Computed values

Within r2SCAN, the O-site F dopant in a-InGaZnO4 (original local environment of the O site: 1 Ga at 1.85 Å, 1 Zn at 2.05 Å, 2 In at 2.16 and 2.55 Å) (remark: a learned potential made the glass; not checked against measurements; one site in one model; in a larger cell the conduction band may take its electrons) is found to have a (+1/−1) defect level below the bottom of the conduction band of -0.85 eV.